Relaxed structures from a DFT study of interstitial B at the coherent twin boundary on (111) in Al (Fm-3m)

They can include metastable forms, forms that only their symmetry keeps from distorting, and reference structures, such as a clean host or a free molecule. Many lattices were held, and may come from another functional. Learned potentials proposed many of the starting structures, and made any amorphous part.

A periodic cell with the fault and a point defect at one site (192 Al and 1 B atoms), relaxed in r2SCAN:
193
Lattice="8.4618 -4.8854 0 0 9.7708 0 0 0 36.9409" pbc="T T T"
Al 5.64 -3.255 2.264
Al 8.461 -3.255 2.263
Al 1.409 -0.813 2.263
Al 4.231 -0.813 2.263
Al 7.05 -0.812 2.263
Al 2.82 1.63 2.265
Al 5.641 1.63 2.263
Al 1.409 4.073 2.263
Al 4.23 4.073 2.263
Al 7.051 4.073 2.263
Al -0.001 6.516 2.264
Al 2.82 6.515 2.263
Al 7.051 -4.069 4.566
Al 2.82 -1.627 4.565
Al 5.641 -1.627 4.566
Al 8.46 -1.626 4.565
Al 1.409 0.816 4.566
Al 4.23 0.816 4.566
Al 7.051 0.816 4.566
Al 2.82 3.259 4.566
Al 5.641 3.259 4.565
Al 1.409 5.702 4.566
Al 4.23 5.702 4.566
Al -0.001 8.144 4.566
Al 4.23 -2.441 6.863
Al 7.05 -2.441 6.863
Al -0.001 0.002 6.863
Al 2.82 0.001 6.863
Al 5.64 0.002 6.863
Al 8.461 0.002 6.863
Al 1.409 2.445 6.863
Al 4.231 2.445 6.863
Al 7.051 2.444 6.863
Al 2.82 4.887 6.863
Al 5.641 4.888 6.863
Al 1.409 7.33 6.863
Al 5.64 -3.255 9.181
Al 8.46 -3.256 9.181
Al 1.408 -0.813 9.181
Al 4.231 -0.813 9.181
Al 7.051 -0.812 9.18
Al 2.82 1.63 9.181
Al 5.641 1.629 9.181
Al 1.41 4.074 9.181
Al 4.23 4.074 9.181
Al 7.051 4.073 9.18
Al -0.001 6.516 9.181
Al 2.82 6.516 9.18
Al 8.461 -4.884 11.499
Al 4.23 -2.442 11.499
Al 7.05 -2.44 11.499
Al 2.82 0.002 11.499
Al 5.641 0.002 11.499
Al 8.46 0.002 11.499
Al 1.41 2.444 11.499
Al 4.23 2.444 11.499
Al 7.051 2.445 11.499
Al 2.82 4.888 11.499
Al 5.642 4.887 11.499
Al 1.41 7.329 11.499
Al 7.051 -4.069 13.798
Al 2.82 -1.628 13.796
Al 5.64 -1.627 13.798
Al 8.46 -1.626 13.796
Al 1.409 0.816 13.796
Al 4.231 0.816 13.796
Al 7.051 0.817 13.798
Al 2.82 3.259 13.796
Al 5.642 3.26 13.796
Al 1.409 5.701 13.798
Al 4.231 5.701 13.798
Al 0 8.144 13.798
Al 5.64 -3.255 16.101
Al 8.46 -3.254 16.101
Al 1.41 -0.813 16.101
Al 4.23 -0.813 16.101
Al 7.051 -0.813 16.101
Al 2.82 1.63 16.101
Al 5.641 1.631 16.101
Al 1.409 4.073 16.101
Al 4.231 4.073 16.101
Al 7.051 4.073 16.101
Al -0.001 6.516 16.101
Al 2.82 6.516 16.101
Al 4.23 -2.44 18.402
Al 7.052 -2.441 18.402
Al 2.82 0 18.405
Al 5.644 0 18.399
Al 1.408 2.446 18.405
Al 4.232 2.446 18.405
Al 7.049 2.444 18.402
Al 0 4.886 18.402
Al 2.82 4.891 18.399
Al 5.64 4.886 18.402
Al 8.458 4.885 18.399
Al 1.41 7.331 18.402
Al 2.82 -1.623 20.709
Al 5.645 -1.63 20.708
Al 1.403 0.812 20.702
Al 4.237 0.812 20.702
Al 7.056 0.814 20.708
Al 0.003 3.257 20.709
Al 2.82 3.267 20.702
Al 5.637 3.257 20.709
Al 8.457 3.255 20.708
Al 1.409 5.707 20.708
Al 4.231 5.707 20.708
Al 7.046 5.699 20.708
Al 2.82 1.63 22.947
Al 5.64 -3.255 23.024
Al 8.454 -3.269 23.007
Al 4.246 -0.812 23.007
Al 7.063 -0.82 23.022
Al 5.648 1.616 23.007
Al 1.418 4.087 23.007
Al 4.222 4.087 23.007
Al 7.038 4.066 23.022
Al -0.001 6.516 23.024
Al 2.82 6.53 23.022
Al 1.393 8.959 23.007
Al 4.241 -2.446 25.343
Al 7.041 -2.448 25.343
Al 2.82 -0.114 25.25
Al 5.688 -0.026 25.313
Al 7.06 2.437 25.343
Al 1.309 2.503 25.25
Al 4.331 2.503 25.25
Al 0.001 4.899 25.343
Al 2.82 4.942 25.313
Al 5.639 4.899 25.343
Al 8.413 4.86 25.313
Al 1.399 7.325 25.343
B 2.82 1.63 26.432
Al 7.051 -4.064 27.665
Al 5.636 -1.63 27.665
Al 8.427 -1.607 27.697
Al 1.349 0.781 27.718
Al 4.291 0.781 27.718
Al 7.051 0.822 27.665
Al 2.82 3.329 27.718
Al 5.674 3.278 27.697
Al 1.405 5.699 27.665
Al 4.235 5.699 27.665
Al 0.004 8.141 27.665
Al 2.82 8.105 27.697
Al 4.235 -2.444 30.004
Al 7.046 -2.444 30.004
Al 2.82 -0.007 29.989
Al 5.657 -0.008 30.017
Al 1.402 2.449 29.989
Al 4.238 2.449 29.989
Al 7.056 2.442 30.004
Al -0.001 4.893 30.004
Al 2.82 4.906 30.017
Al 5.64 4.893 30.004
Al 8.444 4.878 30.017
Al 1.405 7.327 30.004
Al 5.64 -3.255 32.31
Al 8.46 -3.256 32.299
Al 1.408 -0.813 32.299
Al 4.231 -0.813 32.299
Al 7.056 -0.815 32.307
Al 2.82 1.63 32.284
Al 5.641 1.629 32.299
Al 1.41 4.074 32.299
Al 4.23 4.074 32.299
Al 7.046 4.07 32.307
Al -0.001 6.516 32.31
Al 2.82 6.521 32.307
Al 7.051 -4.07 34.605
Al 2.82 -1.627 34.607
Al 5.641 -1.627 34.605
Al 1.409 0.816 34.6
Al 4.231 0.816 34.6
Al 7.051 0.815 34.605
Al -0.001 3.259 34.607
Al 2.82 3.259 34.6
Al 5.64 3.259 34.607
Al 8.46 3.259 34.605
Al 1.41 5.702 34.605
Al 4.23 5.702 34.605
Al 4.231 -2.442 36.906
Al 7.05 -2.441 36.906
Al 0.001 0.003 36.904
Al 2.82 0.001 36.905
Al 5.639 0.003 36.904
Al 8.461 0.003 36.906
Al 1.409 2.445 36.905
Al 4.231 2.445 36.905
Al 7.052 2.445 36.906
Al 2.82 4.886 36.904
Al 5.641 4.888 36.906
Al 1.409 7.329 36.906

A periodic cell with the fault and a point defect at one site (192 Al and 1 B atoms), relaxed in r2SCAN:
193
Lattice="8.4618 -4.8854 0 0 9.7708 0 0 0 36.9409" pbc="T T T"
Al 5.641 -3.255 2.261
Al 1.41 -0.811 2.26
Al 4.231 -0.813 2.262
Al 7.051 -0.812 2.261
Al 0 1.63 2.26
Al 2.819 1.63 2.26
Al 5.64 1.63 2.261
Al 1.41 4.074 2.262
Al 4.23 4.073 2.261
Al 7.05 4.072 2.262
Al -0.001 6.516 2.261
Al 2.82 6.516 2.261
Al 7.051 -4.07 4.564
Al 2.821 -1.626 4.564
Al 5.641 -1.627 4.563
Al 1.41 0.816 4.563
Al 4.23 0.815 4.564
Al 7.051 0.816 4.563
Al 0 3.259 4.564
Al 2.819 3.259 4.564
Al 5.641 3.259 4.563
Al 8.461 3.259 4.564
Al 1.41 5.702 4.563
Al 4.23 5.701 4.563
Al 8.461 -4.884 6.861
Al 4.23 -2.441 6.861
Al 7.05 -2.44 6.861
Al 2.821 0.002 6.861
Al 5.641 0.002 6.861
Al 1.41 2.445 6.861
Al 4.231 2.445 6.861
Al 7.051 2.444 6.861
Al -0.001 4.887 6.861
Al 2.82 4.887 6.861
Al 5.641 4.888 6.861
Al 1.41 7.329 6.861
Al 5.64 -3.254 9.178
Al 1.41 -0.812 9.179
Al 4.231 -0.813 9.178
Al 7.05 -0.812 9.178
Al -0.001 1.63 9.179
Al 2.82 1.63 9.179
Al 5.641 1.631 9.178
Al 1.41 4.074 9.178
Al 4.231 4.073 9.178
Al 7.05 4.073 9.178
Al 0 6.515 9.178
Al 2.82 6.515 9.178
Al 8.46 -4.884 11.496
Al 4.231 -2.441 11.497
Al 7.049 -2.44 11.496
Al 2.821 0.001 11.496
Al 5.641 0.002 11.497
Al 1.41 2.446 11.496
Al 4.232 2.446 11.496
Al 7.051 2.444 11.497
Al -0.001 4.887 11.497
Al 2.82 4.887 11.497
Al 5.641 4.887 11.497
Al 1.41 7.328 11.496
Al 7.05 -4.069 13.794
Al 2.82 -1.628 13.794
Al 5.64 -1.626 13.794
Al 8.46 -1.626 13.794
Al 1.41 0.816 13.792
Al 4.232 0.817 13.794
Al 7.051 0.816 13.793
Al 2.821 3.26 13.794
Al 5.642 3.259 13.794
Al 1.41 5.7 13.794
Al 4.23 5.701 13.793
Al -0.001 8.143 13.794
Al 5.642 -3.256 16.098
Al 8.46 -3.254 16.099
Al 1.41 -0.814 16.099
Al 4.233 -0.814 16.095
Al 7.052 -0.813 16.098
Al 2.821 1.631 16.099
Al 5.639 1.63 16.098
Al 1.41 4.076 16.095
Al 4.229 4.072 16.098
Al 7.048 4.071 16.095
Al 0 6.517 16.098
Al 2.82 6.517 16.098
Al 4.234 -2.443 18.401
Al 7.054 -2.443 18.401
Al 2.826 -0.001 18.397
Al 5.645 0 18.401
Al 8.461 0.006 18.401
Al 4.227 2.443 18.401
Al 7.047 2.442 18.401
Al 1.41 2.451 18.397
Al 2.821 4.892 18.401
Al 5.637 4.885 18.401
Al 8.456 4.884 18.397
Al 1.41 7.334 18.401
Al 2.832 -1.625 20.702
Al 5.65 -1.632 20.714
Al 1.41 0.816 20.652
Al 4.235 0.805 20.702
Al 7.051 0.816 20.717
Al 0.007 3.269 20.702
Al 2.813 3.269 20.702
Al 5.632 3.253 20.714
Al 8.449 3.26 20.702
Al 1.41 5.712 20.714
Al 4.23 5.701 20.717
Al 7.046 5.69 20.702
Al 8.381 -3.209 22.952
Al 4.272 -0.837 23.009
Al 7.057 -0.805 23.036
Al 5.644 1.621 23.036
Al 8.452 1.632 23.036
Al 2.9 1.676 22.952
Al 7.009 4.049 23.009
Al 1.41 4.121 23.009
Al 4.224 4.081 23.036
Al 2.83 6.517 23.036
Al 5.637 6.507 23.036
Al 1.41 8.866 22.952
B 1.41 0.816 24.188
Al 5.644 0.011 25.333
Al 8.451 0 25.333
Al 7.058 2.437 25.333
Al 2.83 4.886 25.333
Al 5.637 4.897 25.333
Al 4.224 7.322 25.333
Al 7.005 -2.414 25.365
Al 2.903 -0.046 25.426
Al 1.41 2.54 25.426
Al 4.277 2.471 25.365
Al 8.378 4.839 25.426
Al 1.41 7.277 25.365
Al 7.045 -4.061 27.688
Al 5.632 -1.622 27.67
Al 8.451 -1.625 27.688
Al 1.41 0.816 27.738
Al 4.237 0.824 27.688
Al 7.051 0.816 27.667
Al 2.83 3.26 27.688
Al 5.649 3.264 27.67
Al 1.41 5.692 27.67
Al 4.23 5.701 27.667
Al 0.003 8.135 27.688
Al 2.816 8.135 27.688
Al 4.233 -2.443 29.998
Al 7.049 -2.44 30.002
Al 2.829 -0.003 30.004
Al 5.644 0.001 29.998
Al 8.46 0.005 29.998
Al 4.232 2.446 30.002
Al 7.048 2.442 29.998
Al 1.41 2.455 30.004
Al 2.821 4.891 29.998
Al 5.637 4.886 29.998
Al 8.452 4.882 30.004
Al 1.41 7.328 30.002
Al 5.641 -3.256 32.301
Al 8.46 -3.254 32.299
Al 1.41 -0.814 32.299
Al 4.234 -0.814 32.303
Al 7.051 -0.812 32.301
Al 2.821 1.631 32.299
Al 5.641 1.63 32.301
Al 8.461 1.631 32.301
Al 1.41 4.077 32.303
Al 4.23 4.073 32.301
Al 7.047 4.071 32.303
Al 2.821 6.516 32.301
Al 7.05 -4.068 34.601
Al 2.819 -1.628 34.601
Al 5.64 -1.627 34.603
Al 8.46 -1.627 34.601
Al 1.41 0.816 34.601
Al 4.231 0.817 34.601
Al 7.051 0.816 34.604
Al 2.822 3.259 34.601
Al 5.641 3.259 34.603
Al 1.41 5.701 34.603
Al 4.23 5.701 34.604
Al 0 8.143 34.601
Al 8.46 -4.884 36.901
Al 4.231 -2.442 36.903
Al 7.05 -2.44 36.903
Al 2.821 0.001 36.901
Al 5.641 0.002 36.903
Al 8.461 0.002 36.903
Al 1.41 2.446 36.901
Al 4.232 2.445 36.903
Al 7.051 2.444 36.903
Al 2.821 4.888 36.903
Al 5.64 4.888 36.903
Al 1.41 7.328 36.903

A periodic cell with the fault and a point defect at one site (192 Al and 1 B atoms), relaxed in r2SCAN:
193
Lattice="8.4618 -4.8854 0 0 9.7708 0 0 0 36.9409" pbc="T T T"
B 4.23 0.814 1.107
Al 5.65 -3.257 2.26
Al 8.457 -3.265 2.26
Al 4.23 -0.909 2.343
Al 7.094 -0.839 2.289
Al 2.738 1.676 2.343
Al 5.723 1.676 2.343
Al 1.415 4.079 2.26
Al 4.23 4.121 2.289
Al 7.046 4.079 2.26
Al 0.003 6.505 2.26
Al 2.811 6.514 2.26
Al 1.366 8.931 2.289
Al 7.051 -4.071 4.582
Al 5.653 -1.628 4.597
Al 1.404 0.803 4.597
Al 4.23 0.814 4.646
Al 7.056 0.803 4.597
Al 0.009 3.251 4.585
Al 2.827 3.267 4.597
Al 5.633 3.267 4.597
Al 8.451 3.251 4.585
Al 1.41 5.699 4.582
Al 4.23 5.711 4.585
Al 2.807 8.143 4.597
Al 4.23 -2.439 6.893
Al 7.055 -2.446 6.893
Al 2.815 -0.003 6.896
Al 5.646 -0.003 6.896
Al 1.413 2.44 6.893
Al 4.23 2.449 6.896
Al 7.047 2.44 6.893
Al 0.004 4.883 6.893
Al 2.819 4.89 6.893
Al 5.641 4.89 6.893
Al 8.456 4.883 6.893
Al 1.405 7.325 6.893
Al 5.641 -3.256 9.214
Al 4.23 -0.816 9.211
Al 7.053 -0.816 9.216
Al 0 1.627 9.214
Al 2.818 1.629 9.211
Al 5.642 1.629 9.211
Al 8.461 1.627 9.214
Al 1.411 4.071 9.214
Al 4.23 4.074 9.216
Al 7.05 4.071 9.214
Al 2.819 6.514 9.214
Al 1.407 8.955 9.216
Al 4.23 -2.442 11.53
Al 7.051 -2.444 11.531
Al 2.819 -0.001 11.531
Al 5.641 -0.001 11.531
Al 1.41 2.442 11.53
Al 4.23 2.443 11.531
Al 7.05 2.442 11.53
Al 0 4.885 11.531
Al 2.82 4.886 11.531
Al 5.641 4.886 11.531
Al 8.46 4.885 11.531
Al 1.409 7.327 11.531
Al 7.051 -4.071 13.828
Al 5.642 -1.629 13.826
Al 1.408 0.813 13.826
Al 4.23 0.814 13.828
Al 7.052 0.813 13.826
Al 0 3.257 13.827
Al 2.82 3.258 13.826
Al 5.64 3.258 13.826
Al 8.461 3.257 13.827
Al 1.41 5.699 13.828
Al 4.23 5.7 13.827
Al 2.819 8.141 13.826
Al 8.461 -3.257 16.127
Al 4.23 -0.815 16.128
Al 7.051 -0.815 16.127
Al 2.82 1.628 16.128
Al 5.641 1.628 16.128
Al 1.409 4.071 16.127
Al 4.23 4.072 16.127
Al 7.051 4.071 16.127
Al 0 6.514 16.127
Al 2.82 6.513 16.127
Al 5.64 6.513 16.127
Al 1.409 8.956 16.127
Al 4.23 -2.443 18.427
Al 7.051 -2.443 18.427
Al -0.001 0 18.427
Al 2.82 0 18.427
Al 5.64 0 18.427
Al 1.41 2.442 18.427
Al 4.23 2.442 18.427
Al 7.051 2.442 18.427
Al -0.001 4.885 18.427
Al 2.82 4.885 18.427
Al 5.64 4.885 18.427
Al 1.41 7.328 18.427
Al 7.051 -4.071 20.727
Al 2.82 -1.628 20.726
Al 5.641 -1.628 20.726
Al 1.41 0.814 20.726
Al 4.23 0.814 20.727
Al 7.051 0.814 20.726
Al -0.001 3.257 20.727
Al 2.82 3.257 20.726
Al 5.64 3.257 20.726
Al 8.461 3.257 20.727
Al 1.41 5.699 20.727
Al 4.23 5.7 20.727
Al 5.641 -3.257 23.029
Al 4.23 -0.814 23.03
Al 7.052 -0.815 23.029
Al 0 1.628 23.029
Al 2.821 1.628 23.03
Al 5.64 1.628 23.03
Al 8.461 1.628 23.029
Al 1.41 4.071 23.029
Al 4.23 4.072 23.029
Al 7.05 4.071 23.029
Al 2.82 6.514 23.029
Al 1.408 8.956 23.029
Al 7.051 -2.444 25.326
Al 2.82 0 25.326
Al 5.641 0 25.326
Al 1.409 2.443 25.326
Al 4.23 2.443 25.326
Al 7.051 2.443 25.326
Al 0 4.885 25.326
Al 2.819 4.886 25.326
Al 5.641 4.886 25.326
Al 8.46 4.885 25.326
Al 1.409 7.327 25.326
Al 4.23 7.327 25.326
Al 7.051 -4.071 27.643
Al 5.641 -1.629 27.644
Al 8.461 -1.629 27.643
Al 1.409 0.814 27.644
Al 4.23 0.814 27.643
Al 7.052 0.814 27.644
Al 2.819 3.257 27.644
Al 5.641 3.257 27.644
Al 1.41 5.699 27.643
Al 4.23 5.699 27.643
Al -0.001 8.142 27.643
Al 2.819 8.141 27.644
Al 7.049 -2.442 29.961
Al 0.001 0 29.961
Al 2.819 -0.001 29.964
Al 5.642 -0.001 29.964
Al 8.46 0 29.961
Al 1.407 2.444 29.959
Al 4.23 2.444 29.964
Al 7.054 2.444 29.959
Al 2.82 4.884 29.961
Al 5.64 4.884 29.961
Al 1.411 7.329 29.961
Al 4.23 7.325 29.959
Al 8.457 -3.255 32.261
Al 1.413 -0.812 32.262
Al 4.23 -0.821 32.26
Al 7.047 -0.812 32.262
Al 2.814 1.631 32.26
Al 5.646 1.631 32.26
Al 1.406 4.074 32.261
Al 4.23 4.067 32.262
Al 7.055 4.074 32.261
Al 0.004 6.516 32.261
Al 2.819 6.509 32.261
Al 5.641 6.509 32.261
Al 4.23 0.814 34.513
Al 7.051 -4.071 34.578
Al 5.634 -1.64 34.563
Al 8.452 -1.623 34.575
Al 1.403 0.826 34.563
Al 7.057 0.826 34.563
Al 2.807 3.256 34.563
Al 5.654 3.256 34.563
Al 1.41 5.699 34.578
Al 4.23 5.689 34.575
Al 0.009 8.147 34.575
Al 2.827 8.131 34.563
Al 2.738 -0.048 36.813
Al 5.723 -0.048 36.813
Al 4.23 2.538 36.813
Al 8.457 -4.877 36.897
Al 7.045 -2.451 36.897
Al 1.367 2.467 36.867
Al 7.093 2.467 36.867
Al 0.003 4.894 36.897
Al 2.81 4.884 36.897
Al 5.65 4.884 36.897
Al 1.415 7.32 36.897
Al 4.23 7.279 36.867
